When Nb6 Ti1 Zr2 [Fmmm] (P = 9 GPa) is calculated with HSEsol, the density of states N(E) averaged over approximately EF ± 0.2 eV is 1.125 states/eV per atom.
We ran DFT (PBEsol) on Ga1 Nb2 Ti1 [P4₂/mmc] and found that its cell volume per atom is 16 Å^3/atom.
We ran r2SCAN+rVV10 on Al1 La2 Ni1 O6 [C2/m] and found that its largest on-site spin moment is 0.901 Bohr magnetons.
When Be4 O1 Te3 [P4̄3m] is calculated with r2SCAN0+SOC, the theoretical min. direct gap is 1.375 eV.